DFT results

According to DFT (r2SCAN), F6 Mg1 Si1 [R$\bar{3}$, #148] has a density of 3.08 g/cm³, an energy above competing phases of -60 meV/atom and a cohesive energy of 5.07 eV/atom.

At the r2SCAN+rVV10 level, Cs1 N2 [Immm, #71] shows a density of 3.64 g/cm³, a cohesive energy of 3.75 eV/atom and a states at Fermi level of 0.451 per eV per atom.

According to DFT (r2SCAN), Ir3Zn2B2 [P-4m2] has a density of 14.17 g/cm³, a cohesive energy of 5.46 eV/atom and a states at Fermi level of 0.295 per eV per atom.

At the DFT (r2SCAN) level, hcp Al shows a density of 2.80 g/cm³, an energy above competing phases of 39 meV/atom, a cohesive energy of 3.55 eV/atom and a states at Fermi level of 0.39 per eV per atom. In the lab, Al (Fm-3m) shows a cohesive energy of 3.39 eV per atom (sublimation energy). In the lab, Al (phase not stated) shows a density of 2.7 g/cm³ (4.2 K, 99.7% purity).

At the DFT (r2SCAN) level, Al1 Cl1 H4 Sr1 [P3m1, #156] shows a density of 2.58 g/cm³, an energy above competing phases of 20 meV/atom and a cohesive energy of 3.11 eV/atom.

According to DFT (r2SCAN), B4 Hf1 Nb2 [Immm, #71] has a density of 8.99 g/cm³, an energy above competing phases of 12 meV/atom, a cohesive energy of 7.22 eV/atom and a states at Fermi level of 0.14 per eV per atom.

At the r2SCAN+rVV10 level, B2 La1 N3 [P6$_{3}$/mcm, #193] shows a density of 4.88 g/cm³, an energy above competing phases of 41 meV/atom and a cohesive energy of 6.71 eV/atom.

According to DFT (r2SCAN), Er2 Pt1 [Pnma, #62] has a density of 12.26 g/cm³ and a states at Fermi level of 0.83 per eV per atom.

According to r2SCAN+rVV10, α-ThSi$_{2}$ has a density of 7.83 g/cm³, an energy above competing phases of 14 meV/atom, a cohesive energy of 5.99 eV/atom and a states at Fermi level of 0.68 per eV per atom. In the lab, ThSi2 (I41/amd) shows a density of 7.96 g/cm³ (α).

At the DFT-PBE level, LiPt [P63/mmc] shows a density of 12.05 g/cm³, an energy above competing phases of -123 meV/atom, a cohesive energy of 4.19 eV/atom and a states at Fermi level of 0.30 per eV per atom.

According to r2SCAN+rVV10, Br1 Se1 W1 [F$\bar{4}$3m, #216] has a density of 8.66 g/cm³, an energy above competing phases of 61 meV/atom and a cohesive energy of 4.71 eV/atom.

According to DFT (r2SCAN), Ca1 Ru3 Ta6 [P4/mmm, #123] (non-spin-polarized) has a density of 13.62 g/cm³, a cohesive energy of 7.11 eV/atom and a states at Fermi level of 0.531 per eV per atom.

According to r2SCAN+rVV10, Ba1 Ge3 Ir1 [I4mm, #107] has a density of 8.64 g/cm³, an energy above competing phases of -35 meV/atom, a cohesive energy of 4.98 eV/atom and a states at Fermi level of 0.33 per eV per atom.

According to DFT (r2SCAN), beta-Ga2O3 [C2/m] has a density of 5.93 g/cm³, an energy above competing phases of -343 meV/atom and a cohesive energy of 4.93 eV/atom. In experiments on it, the density is 5.88 g/cm³ (β, X-ray density) and the cohesive energy is 4.94 eV per atom (heats of formation).

At the r2SCAN+rVV10 level, I2 Lu2 Si1 [R$\bar{3}$m, #166] shows a density of 6.83 g/cm³, an energy above competing phases of -29 meV/atom and a cohesive energy of 4.59 eV/atom.

At the DFT (r2SCAN) level, hexagonal Sm$_{2}$O$_{3}$ [P$\bar{3}$m1, #164] shows a density of 7.86 g/cm³ and an energy above competing phases of 17 meV/atom. When Sm2O3 (monoclinic, C2/m) is measured, the density is 7.43 g/cm³.

At the r2SCAN+rVV10 level, Bi1 K1 O2 [C2/c, #15] shows a density of 6.31 g/cm³, an energy above competing phases of -46 meV/atom and a cohesive energy of 3.84 eV/atom.

According to DFT (r2SCAN), Mn2Co2NiSb2 [P-4m2] has a density of 8.40 g/cm³, an energy above competing phases of 51 meV/atom, a cohesive energy of 3.87 eV/atom and a states at Fermi level of 0.33 per eV per atom.

According to DFT (r2SCAN), Ag [Fm$\bar{3}$m, #225] has a density of 10.35 g/cm³, an energy above competing phases of -1 meV/atom, a cohesive energy of 2.87 eV/atom and a states at Fermi level of 0.26 per eV per atom. Experiment gives it a density of 10.5 g/cm³ (cubic close-packed) and a cohesive energy of 3 eV per atom (fcc).

According to DFT (r2SCAN), As1 Nd1 O4 [P6$_{2}$22, #180] has a density of 4.63 g/cm³ and an energy above competing phases of 60 meV/atom.

According to r2SCAN+rVV10, Bi1 Hg1 K1 [P6$_{3}$/mmc, #194] has a density of 6.98 g/cm³, a cohesive energy of 1.76 eV/atom and a states at Fermi level of 0.06 per eV per atom.

At the DFT-PBE level, LaRh2In [Fm-3m] shows a density of 9.53 g/cm³, an energy above competing phases of 60 meV/atom, a cohesive energy of 5.06 eV/atom and a states at Fermi level of 0.52 per eV per atom.

At the r2SCAN+rVV10 level, Ho1 Sb1 Zr1 [I4/mmm, #139] shows a density of 8.44 g/cm³, an energy above competing phases of -17 meV/atom and a states at Fermi level of 0.96 per eV per atom.

At the DFT (r2SCAN) level, Cu7 S8 Zn4 [Cm, #8] shows a density of 4.87 g/cm³, an energy above competing phases of 28 meV/atom, a cohesive energy of 3.51 eV/atom and a states at Fermi level of 0.19 per eV per atom.